compound & case & method & remark & C_Q(¹⁷O) [MHz] \\
\hline
low-density a-InGaZnO4 (ρ = 5.53 g/cm³) & O atom (bonded to 2 In and 1 Zn; 3.47 Å from the defect) at an O vacancy (charge 0; the missing O was bonded to 3 In and 1 Ga; nearest metals In at 1.5 Å, Ga at 1.8 Å, In at 2.6 Å, In at 2.7 Å and Ga at 3.2 Å) & LAK on r2SCAN geometries & such values missed their lab check; a learned potential made the glass; includes a lasting rearrangement of the glass & 4.69 \\